| compound | space group | system | expt. | theory | remark | result |
|---|---|---|---|---|---|---|
| HfSe2 | P63/mmc, no. 194 | - | - | optB88-vdW | without LO-TO splitting | highest optical phonon frequency at Γ 226 cm-1 |
| ordered Ge0.25Si0.75 | Pm, no. 6 | (001) plane strained biaxially by -4.5% | - | Tersoff (force field) | - | cell volume per atom 19.3 Å³/atom |
| SnSi2O6 | C222, no. 21 | - | - | DFT (PBEsol) | doubtful: it includes the strain energy of another functional's geometry | E_form -2.26 eV per atom |
| BaNiSe2 | R-3m | +1% biaxial strain in the (0001) plane | - | SevenNet-l3i5 (machine-learned potential) | - | strain energy 1.074 meV atom⁻¹; average in-plane stress (σxx + σyy)/2 (tensile > 0) 0.700 GPa |
| PbGe2 | P-3m1, no. 164 | - | - | DFT-LDA | - | minimum optical phonon frequency ω_min at the Γ point (imaginary modes negative) 30.85 cm-1 |
| AlGaScN3 | I4mm, no. 107 | (001) plane strained biaxially by -1% | - | DFT (PBEsol) | without LO-TO splitting | highest optical phonon frequency at Γ 702 cm-1 |
| Ta2VTi2C5 | R-3m, no. 166 | - | - | DFT (PBE) | - | D(E) averaged from about 0.2 eV below to about 0.2 eV above EF 0.343 states/eV per atom |
| ordered Hf0.5Zr0.25Ti0.25N | P2/m, no. 10 | (001) plane strained biaxially by -1% | - | DFT (PBE) | - | D(E) averaged from about 0.2 eV below to about 0.2 eV above EF 0.389 states/eV per atom; strain energy 3.435 meV atom⁻¹; average in-plane stress (σxx + σyy)/2 (tensile > 0) -4.782 GPa |
| CrLuO3 | Pnma, no. 62 | - | ordered moment 2.5 μB (orthorhombic perovskite, for Cr, neutron diffraction) | PBE+U | not the ground state | maximum site-projected spin moment 2.835 Bohr magnetons |
| In3GaTe2Se2 | F222 | -2% uniaxial strain along [001] | - | r2SCAN meta-GGA | - | strain energy 1.441 meV atom⁻¹; σ_uniaxial (tensile > 0) -0.745 GPa |
| ReMoTe4 | P-6m2, no. 187 | - | - | DFT-LDA | doubtful: it includes the strain energy of another functional's geometry | E_form -0.04 eV per atom |
| CoIrRu | P3m1, no. 156 | at 12 gigapascals | - | DFT (PBE) | - | net spin moment 0.00 μ_B/atom |
| ZnCs4Cl6 | Im-3m, no. 229 | at 3 gigapascals | - | DFT (PBEsol) | - | static k value 5.3 |
| GaIn5Li6 | P3m1, no. 156 | - | - | SevenNet-0 (machine-learned potential) | without LO-TO splitting | highest optical phonon frequency at Γ 261 cm-1 |
| Al3Ga2ScN6 | Cm, no. 8 | - | - | PET-MAD-S 1.6 (machine-learned potential) | - | minimum optical phonon frequency ω_min at the Γ point (imaginary modes negative) 142.8 cm-1 |
| rutile (TiO2) | - | (001) plane strained biaxially by +1% | - | Buckingham (force field) | - | strain energy 2.800 meV atom⁻¹; average in-plane stress (σxx + σyy)/2 (tensile > 0) 4.370 GPa |